Calculated properties

[r²SCAN] InAlO2 in R-3m, rhombohedral, silicon replacing aluminum, 1 of 7 replaced (remark: doubtful): substitutional energy = 1.61 eV
[r2SCAN+rVV10] kesterite-type CZTS, rhodium replacing tin, 1 of 4 replaced: substitutional energy = 1.26 eV
[GGA-PBEsol] Heusler MnCo2Sn, magnesium replacing tin, 1 of 8 replaced: substitutional energy = 0.90 eV
[HSE] HfWSi in Pnma, orthorhombic, gallium replacing tungsten, 1 of 8 replaced: substitutional energy = 1.24 eV
[r2SCAN+rVV10] Ca2AlGeAs in P-1, triclinic, phosphorus replacing arsenic, 1 of 6 replaced: substitutional energy = 0.02 eV
[vdW-DF-cx] A15 Cr3Ge, silicon replacing germanium, 1 of 8 replaced: substitutional energy = -0.90 eV
[PET-OMat-S (machine-learned potential)] InSn3 in I4/mmm, Cd substituting for In, 1 in 9: substitutional energy = 0.05 eV
[PET-OMat-S (machine-learned potential)] chromium gallium carbide MAX phase, lithium replacing gallium, 1 of 8 replaced: substitutional energy = 0.64 eV
[r2SCAN+D3(BJ)-ATM+SOC] In3GaAs2Sb2 in Pmm2, orthorhombic, bismuth replacing antimony, 1 of 8 replaced (remark: doubtful: it includes the strain energy of another functional's geometry): substitutional energy = 0.51 eV
[SevenNet-0+D3(BJ) (machine-learned potential)] chalcopyrite silver gallium selenide in I-42d, tetragonal, cadmium replacing gallium, 1 of 10 replaced: substitutional energy = 0.63 eV
[BEEF-vdW] Nb3Te4 in P63/m, Mo substituting for Nb, 1 in 12 (remark: doubtful: it includes the strain energy of another functional's geometry): substitutional energy = 0.73 eV
[r²SCAN] Zr2GaN in P63/mmc, hexagonal, niobium replacing zirconium, 1 of 16 replaced (remark: doubtful): substitutional energy = 0.96 eV
[r²SCAN] SrCaSi4 in I-4m2, tetragonal, sodium replacing calcium, 1 of 5 replaced: substitutional energy = 1.72 eV
[rev-vdW-DF2] MAX-phase niobium gallium carbide, platinum replacing gallium, 1 of 8 replaced (remark: doubtful: it includes the strain energy of another functional's geometry): substitutional energy = 0.04 eV
[GGA-PBEsol] HfSn2PtSe8, Sb substituting for Sn (site 2 of 2) in a sheet, 1 in 6: substitutional energy = 0.75 eV
[rMS-RPBEl] Zr2CoGa in P21/m, monoclinic, niobium replacing zirconium (16-fold site), 1 of 16 replaced (remark: doubtful: it includes the strain energy of another functional's geometry): substitutional energy = 0.62 eV
[rev-vdW-DF2] CaNb6Sn6 in P6/mmm, hexagonal, aluminum replacing tin (site 2 of 3), 1 of 18 replaced (remark: doubtful: it includes the strain energy of another functional's geometry): substitutional energy = 0.23 eV
[HSE] Pt2Al3 in P-3m1, trigonal, vanadium replacing platinum, 1 of 18 replaced: substitutional energy = 3.23 eV
[HSE] Sr5As3H in P63/mcm, S substituting for As, 1 in 12 (remark: doubtful: it includes the strain energy of another functional's geometry): substitutional energy = -0.03 eV
[GGA-PBEsol] Ge5Si in P-1, triclinic, gallium replacing germanium (site 5 of 5), 1 of 20 replaced: substitutional energy = 0.25 eV
[HSE06+D3(BJ)] 1T-hafnium ditelluride in P-3m1, trigonal, iodine replacing tellurium, 1 of 18 replaced: substitutional energy = -0.33 eV
[GGA-PBEsol] TiMo2Al8 in Cm, monoclinic, tantalum replacing titanium, 1 of 5 replaced: substitutional energy = 0.29 eV
[HSE] Lu2Si2O7 in C2/m, Se substituting for O (site 3 of 3), 1 in 28: substitutional energy = 5.12 eV
[SOGGA11] ω-tungsten diboride, gallium replacing tungsten, 1 of 16 replaced (remark: doubtful: it includes the strain energy of another functional's geometry): substitutional energy = 2.67 eV